{"compound": "Ni3Co3V2", "space_group": "No. 47", "method": "r2SCAN", "ρλ figure of merit along the worst transport axis [×10⁻¹⁶ Ω m²]": 21.2, "transport spin polarisation [%]": -32}